Calculated properties

Sn3SiGe4 (Cm) / HSE / density of states N(E) averaged over approximately E_F ± 0.4 eV: 0.044 states/eV per atom